Simulation summary

DFT (PBEsol) predicts that the ordered Cd₀.₅Zn₀.₅Te (112̄0) surface in P3m1 (4.4 Å slab) has an ionization energy of 5.6 eV.
B3LYP gives the LiCuS (112̄0) surface in P6₃/mmc (3.9 Å slab) an ionization energy of 5.2 eV.
DFT (PBEsol) predicts that the AuGaTe₂ (112̄0) surface in R3m (6.8 Å slab) has an ionization energy of 4.9 eV.
optB88-vdW gives a two-dimensional crystal of Nb₂SeS₃Br₄ in Cm (1 layer thick) an ionization energy of 5.8 eV.
DFT (r2SCAN) gives the (100) surface of TiVO4 in Pmn21 (7.3 Å film) an ionization energy of 4.5 eV.
MS2 gives a sheet of AuBr in P42/ncm (3 layers) an ionization energy of 5.3 eV.
HSE06@PBE gives the ordered K₀.₅Li₀.₅AuS (010) surface in Amm2 (14.7 Å slab) (remark: doubtful: the cells may differ in a second way, such as a distortion that only some of them made, so their differences needn't come from the stated change) an ionization energy of 5.3 eV.
DFT (LDA) predicts that a two-dimensional crystal of ordered In₀.₅Ga₀.₅S in P3m1 (2-layer slab) has an ionization energy of 6.3 eV.
PBE+D3(BJ) gives the Li₃Bi (0001) surface in P6₃/mmc (16.9 Å slab) an ionization energy of 2.9 eV. Experimentally, Li3Bi (Fm-3m) has an ionisation energy of 3.6 eV (photoemissive threshold).
HSE06@PBE predicts that the (100) surface of Li3Ga2AlO6 in C2/m (12.9 Å film) has an ionization energy of 6.5 eV.
revTPSS predicts that the ordered Sn₀.₂₅Si₀.₇₅ (101̄0) surface in P3̄m1 (7.0 Å thick hydrogen-passivated film) has an ionization energy of 4.5 eV.
DFT (LDA) gives a two-dimensional crystal of InS in P6̄m2 (1 layer thick) an ionization energy of 6.6 eV.
revPBE+D3(BJ) gives the Si₂GeN₄ (010) surface in P2₁/m (7.4 Å slab) an ionization energy of 5.5 eV.
HSE06@PBE gives the (100) surface of Pb3CdTe4 in C2/m (21.9 Å film) an ionization energy of 4.3 eV.
HSE06@PBE gives the chalcopyrite AgInS₂ (110) surface in I4̄2d (4.2 Å slab) an ionization energy of 6.9 eV.
r2SCAN+rVV10 gives a two-dimensional crystal of SnSSe in C2/m (2-layer slab) an ionization energy of 6.5 eV.